Calculated properties

BeCdGe2P4 [I-4] by AMSET without the carriers' screening of phonons (r2SCAN's bands fitted to HSE06's, with spin-orbit coupling) → polar optical phonon (POP) fraction of intrinsic hole scattering at 600 K 88 %, AMSET peak σS² along the most favorable axis divided by σS² along the least favorable axis at equal p-type doping and 600 K 1.1, AMSET best-axis power factor S²σ at optimal hole doping at 600 K 45.7 μW/(cm K²), σ (p = 10¹⁹ cm⁻³, 600 K, AMSET) 111 S/cm, hole mobility at p = 10¹⁹ cm⁻³ and 600 K (AMSET) 69 cm2/V·s